Computed values

magnesium metagermanate (100) surface (#12), 21.3 Å slab by SevenNet-l3i5+D3(BJ) (machine-learned potential) → surface formation energy 1.0 J m-2
tetragonal tungsten disilicide (110) surface, 13.6 Å slab by r²SCAN (remark: doubtful: it includes the strain energy of another functional's geometry) → surface formation energy 2.4 J m-2
HfWO4 (001) surface (#4), 15.6 Å slab by PET-MAD-S 1.6 (machine-learned potential) → surface formation energy 2.3 J m-2
ordered PdGe0.5Si0.5 (100) surface (#31), 3.5 Å slab by PBE (remark: doubtful: it includes the strain energy of another functional's geometry) → surface formation energy 1.1 J m-2
rock-salt lead selenide (001) surface (#225), 6.2 Å slab by r²SCAN → surface formation energy 0.2 J m-2
AlBN2 (R3m), (11-20) surface, 11.4 Å film by PET-MAD-S 1.6 (machine-learned potential) (remark: doubtful: the cells may differ in a second way, such as a distortion that only some of them made, so their differences needn't come from the stated change) → surface formation energy 0.3 J m-2
Na2PdC2 (11-20) surface (#164), 8.9 Å slab by r²SCAN → surface formation energy 0.5 J m-2
CdInAlO4 (11-20) surface (#160), 6.7 Å slab by PBE → surface formation energy 0.7 J m-2
Mn3Pt (0001) surface (#194), 7.9 Å slab by PBEsol (remark: doubtful) → surface formation energy 2.9 J m-2
LiBaBi (10-10) surface (#189), 14.5 Å slab by PET-OMat-S+D3(BJ) (machine-learned potential) → surface formation energy 0.6 J m-2
MoGeSi (I4mm), (110) surface, 9.3 Å film by MACE-MPA-0 (machine-learned potential) → surface formation energy 1.6 J m-2
heazlewoodite (nickel subsulfide), (10-11)-oriented surface, 12.2 Å slab by r²SCAN (remark: doubtful: it includes the strain energy of another functional's geometry) → surface formation energy 0.8 J m-2